DFT results

Q: What does harmonic transition-state theory on rev-vdW-DF2 give for the reaction CH3NC(CH3)(O)NCH2* → CH3NC(CH3)O* + CH2N* on Co(0001) (remark: this method missed its lab check on barriers)?
A: The log10 of the forward rate coefficient in s⁻¹ at 200 °C is 11.3, the log10 of the forward rate coefficient in s⁻¹ at 300 °C is 11.7, the log10 of the forward rate coefficient in s⁻¹ at 400 °C is 12.0 and the 300 °C reverse rate constant per site at unit coverages, log10(k/s⁻¹) is -1.5.

Task: estimate the HSE06 ΔSCF on r2SCAN+rVV10 geometries result for a C atom (in a molecule with no bond to the surface; bonded to 3 C and Ir) of intact adsorbed (1,5-cyclooctadiene)(ethylcyclopentadienyl)iridium on α-cristobalite SiO2(101) with 4.9 single silanols per nm² (coverage 0.61 per nm²) (remark: its lab check passed, but had no case like this).
Answer: C 1s BE (vs. E_vac of the adsorbate-free surface, one-point calibration to experiment) 290.50 eV